DFT results

At the r2SCAN level, ZrVC (C2/m, no. 12) shows an average of the 3 shortest interatomic distances from the V site of 2.029 Å.